{"formula": "Dy3PaNi4B16", "sg": "I-4m2, tetragonal", "xc": "r2SCAN", "maximum zone-center phonon frequency without the nonanalytic correction [cm⁻¹]": 1130, "lowest optical phonon frequency [cm⁻¹]": 110, "RMS phonon frequency [cm⁻¹]": 552}
{"formula": "Ag2Ni3Mn3FePd(AsO4)2(PO4)4", "sg": "C2, monoclinic", "xc": "r2SCAN", "calculated density [g/cm3]": 4.95, "formation energy ΔEcp relative to the most competing phases [meV atom⁻¹]": 65, "cohesion energy [eV/atom]": 4.86}
{"formula": "anatase HfO2", "sg": "I41/amd, tetragonal", "case": "(1 0 1) slab", "xc": "r2SCAN", "E_vac − E_VBM [eV]": 7.48}
{"formula": "PbGa4Ge3Sb4O24", "sg": "Pmm2, orthorhombic", "xc": "r2SCAN", "shear modulus G [GPa]": 110, "Young's modulus of elasticity [GPa]": 281}
{"formula": "Cs2HgSiTe4", "sg": "I-42m, tetragonal", "xc": "DD-r²SCANH with spin-orbit coupling", "calculated Eg [eV]": 1.74}
{"formula": "TiCl2", "sg": "P63/mmc, hexagonal", "case": "(0001) slab", "xc": "r²SCAN+rVV10", "E_vac − E_VBM [eV]": 4.46}
{"formula": "PbHgSe2", "sg": "P3m1, trigonal", "case": "wavelength: 980, thickness: 1000, diameter: 20, bias: 1, gap: HSE06, bands: hse06", "xc": "a photodiode's simulation (drift-diffusion, with HSE06's gap and carriers and r²SCAN+rVV10's spectrum)", "photodiode cut-off frequency [GHz]": 1.99, "QE (λ = 980 nm) [%]": 56, "bandwidth-efficiency product [GHz]": 1.12, "J_sat [A/cm²]": 572.8}
{"formula": "MgCd2ZnO4", "sg": "Imma, orthorhombic", "xc": "r2SCAN", "atomic volume [Å³/atom]": 11.3}
{"formula": "Tl2Ca2Pb2Mg3Ge4Se16", "sg": "I-42d, tetragonal", "xc": "HSE06", "atomic volume [Å³/atom]": 27.4}
{"formula": "Bi2Ti2O7", "sg": "Ima2", "xc": "r²SCANh", "high-frequency dielectric constant": 5.90, "lowest optical phonon frequency at Γ [cm⁻¹]": 40, "highest Γ-point phonon frequency including LO–TO splitting [cm⁻¹]": 795}
{"formula": "TaRe2Al", "sg": "Fm-3m", "xc": "r2SCAN", "bulk modulus [GPa]": 263}
{"formula": "In3Te2S", "sg": "Imm2, orthorhombic", "xc": "r2SCAN", "atomic volume [Å³/atom]": 28.8}